Relaxed structures from a DFT study of the reaction C(CH3)3* → H* + CH2C(CH3)2(g) (β-hydride elimination; the group's β H atom goes to a surface As atom that is two bonds from its site) at the two atoms of one dimer (As-C(CH3)3 and bare As) on otherwise clean GaAs(001)-c(4×4)β

They can include metastable forms and reference structures, such as a clean host or a free molecule. Learned potentials proposed many of the starting structures, and made any amorphous part.

A slab (As38C4Ga24H21), relaxed in r2SCAN+rVV10 with the first 28 atoms held:
87
Lattice="11.2954 0 0 0 11.2954 0 0 0 27.5" pbc="T T F"
H 0.589 0.589 6
H 6.237 0.589 6
H 2.235 2.235 6
H 7.882 2.235 6
H 5.058 5.058 6
H 10.706 5.058 6
H 0.589 6.237 6
H 6.237 6.237 6
H 2.235 7.882 6
H 7.882 7.882 6
H 5.058 10.706 6
H 10.706 10.706 6
As 1.412 1.412 6.994
As 7.06 1.412 6.994
As 4.236 4.236 6.994
As 9.883 4.236 6.994
As 1.412 7.06 6.994
As 7.06 7.06 6.994
As 4.236 9.883 6.994
As 9.883 9.883 6.994
Ga 2.824 0 8.406
Ga 8.472 0 8.406
Ga 0 2.824 8.406
Ga 5.648 2.824 8.406
Ga 2.824 5.648 8.406
Ga 8.472 5.648 8.406
Ga 0 8.472 8.406
Ga 5.648 8.472 8.406
As 9.872 1.431 9.813
As 4.233 1.474 9.819
As 1.475 4.232 9.817
As 7.089 4.206 9.819
As 4.206 7.089 9.819
As 9.881 7.107 9.82
As 1.431 9.872 9.813
As 7.107 9.882 9.819
Ga 0.033 0.034 11.222
Ga 5.693 0.056 11.186
Ga 5.621 5.621 11.193
Ga 0.058 5.693 11.183
Ga 2.933 2.933 11.291
Ga 8.547 2.877 11.254
Ga 2.876 8.547 11.253
Ga 8.58 8.582 11.266
As 7.079 7.082 12.486
As 1.477 1.478 12.562
As 10.024 4.237 12.597
As 4.238 10.018 12.6
As 7.115 1.451 12.659
As 1.45 7.115 12.658
As 4.295 4.298 12.829
As 9.958 9.959 12.764
Ga 8.512 5.648 13.806
Ga 5.637 8.498 13.818
Ga 2.844 0.128 14.06
Ga 0.127 2.84 14.065
Ga 8.629 0.22 14.158
Ga 5.644 2.688 14.185
Ga 2.685 5.648 14.187
Ga 0.223 8.632 14.158
As 9.838 7.022 15.313
As 7.018 9.835 15.309
As 7.341 4.229 15.405
As 4.224 7.328 15.428
As 10.213 1.391 15.624
As 1.394 10.217 15.619
As 4.153 1.44 15.676
As 1.437 4.155 15.678
As 6.336 6.313 16.45
As 9.133 3.279 16.794
As 10.819 5.241 16.795
As 8.117 8.121 16.774
As 3.277 9.144 16.8
As 5.241 10.823 16.792
H 4.057 4.813 17.69
H 5.453 3.734 17.84
C 4.956 4.604 18.276
C 5.884 5.809 18.363
H 4.219 7.199 18.581
H 7.695 4.623 18.662
C 5.189 6.989 19.028
H 5.792 7.9 18.993
C 7.167 5.467 19.108
H 7.85 6.317 19.162
H 4.635 4.331 19.287
H 6.904 5.187 20.134
H 5.025 6.743 20.084

A slab (As38Ga24H13), relaxed in r2SCAN+rVV10 with the first 28 atoms held:
75
Lattice="11.2954 0 0 0 11.2954 0 0 0 27.5" pbc="T T F"
H 0.589 0.589 6
H 6.237 0.589 6
H 2.235 2.235 6
H 7.882 2.235 6
H 5.058 5.058 6
H 10.706 5.058 6
H 0.589 6.237 6
H 6.237 6.237 6
H 2.235 7.882 6
H 7.882 7.882 6
H 5.058 10.706 6
H 10.706 10.706 6
As 1.412 1.412 6.994
As 7.06 1.412 6.994
As 4.236 4.236 6.994
As 9.883 4.236 6.994
As 1.412 7.06 6.994
As 7.06 7.06 6.994
As 4.236 9.883 6.994
As 9.883 9.883 6.994
Ga 2.824 0 8.406
Ga 8.472 0 8.406
Ga 0 2.824 8.406
Ga 5.648 2.824 8.406
Ga 2.824 5.648 8.406
Ga 8.472 5.648 8.406
Ga 0 8.472 8.406
Ga 5.648 8.472 8.406
As 9.871 1.432 9.811
As 4.235 1.46 9.82
As 1.472 4.239 9.819
As 7.092 4.202 9.815
As 4.201 7.095 9.819
As 9.896 7.103 9.82
As 1.435 9.869 9.817
As 7.095 9.896 9.819
Ga 0.031 0.032 11.216
Ga 5.675 0.044 11.223
Ga 5.622 5.621 11.176
Ga 0.073 5.702 11.211
Ga 8.594 8.602 11.232
Ga 2.926 2.921 11.27
Ga 8.546 2.871 11.255
Ga 2.876 8.547 11.272
As 7.101 7.098 12.425
As 1.452 1.494 12.558
As 10.024 4.233 12.595
As 7.113 1.448 12.671
As 1.467 7.129 12.709
As 4.221 9.999 12.659
As 4.291 4.279 12.787
As 9.951 9.97 12.752
Ga 8.534 5.7 13.761
Ga 5.682 8.454 13.813
Ga 2.792 0.167 14.075
Ga 0.1 2.84 14.087
Ga 8.627 0.217 14.17
Ga 5.638 2.707 14.173
Ga 2.711 5.597 14.185
Ga 0.207 8.676 14.173
As 7.279 4.342 15.319
As 9.84 7.037 15.3
As 7.05 9.783 15.318
As 4.478 7.063 15.417
As 10.15 1.43 15.66
As 4.156 1.456 15.678
As 1.439 4.132 15.684
As 1.277 10.324 15.678
As 3.42 9.163 16.346
As 9.029 3.394 16.773
As 10.81 5.26 16.772
As 6.334 6.1 16.788
As 8.06 7.982 16.77
As 5.298 10.847 16.773
H 3.208 8.767 17.794

A slab (As38Ga24H13, net moment 1 μB), relaxed in r2SCAN+rVV10 with the first 28 atoms held:
75
Lattice="11.2954 0 0 0 11.2954 0 0 0 27.5" pbc="T T F"
H 0.589 0.589 6
H 6.237 0.589 6
H 2.235 2.235 6
H 7.882 2.235 6
H 5.058 5.058 6
H 10.706 5.058 6
H 0.589 6.237 6
H 6.237 6.237 6
H 2.235 7.882 6
H 7.882 7.882 6
H 5.058 10.706 6
H 10.706 10.706 6
As 1.412 1.412 6.994
As 7.06 1.412 6.994
As 4.236 4.236 6.994
As 9.883 4.236 6.994
As 1.412 7.06 6.994
As 7.06 7.06 6.994
As 4.236 9.883 6.994
As 9.883 9.883 6.994
Ga 2.824 0 8.406
Ga 8.472 0 8.406
Ga 0 2.824 8.406
Ga 5.648 2.824 8.406
Ga 2.824 5.648 8.406
Ga 8.472 5.648 8.406
Ga 0 8.472 8.406
Ga 5.648 8.472 8.406
As 9.891 1.426 9.822
As 4.221 1.465 9.814
As 1.474 4.208 9.82
As 7.09 4.213 9.819
As 4.2 7.096 9.813
As 9.883 7.111 9.82
As 1.434 9.878 9.817
As 7.1 9.896 9.812
Ga 5.689 0.066 11.188
Ga 8.553 2.877 11.241
Ga 5.614 5.636 11.18
Ga 0.06 5.681 11.173
Ga 8.593 8.619 11.248
Ga 0.072 0.048 11.254
Ga 2.887 2.862 11.311
Ga 2.867 8.542 11.258
As 7.068 7.139 12.45
As 7.113 1.465 12.647
As 10.023 4.235 12.595
As 4.235 10.02 12.599
As 1.493 1.423 12.715
As 1.446 7.096 12.651
As 4.264 4.266 12.751
As 9.98 9.987 12.754
Ga 8.516 5.715 13.734
Ga 5.662 8.551 13.828
Ga 8.649 0.258 14.136
Ga 5.611 2.718 14.129
Ga 0.079 2.856 14.135
Ga 2.675 5.569 14.135
Ga 0.21 8.617 14.133
Ga 2.915 0.026 14.211
As 7.182 4.418 15.276
As 4.365 7.097 15.283
As 9.802 7.061 15.276
As 7.108 9.863 15.292
As 4.292 1.432 15.73
As 10.021 1.551 15.709
As 1.392 4.2 15.717
As 1.49 9.967 15.698
As 6.207 6.201 16.721
As 8.028 8.033 16.734
As 8.913 3.486 16.785
As 10.75 5.323 16.779
As 3.146 8.572 16.861
As 5.742 11.153 16.868
H 2.136 7.461 17.167
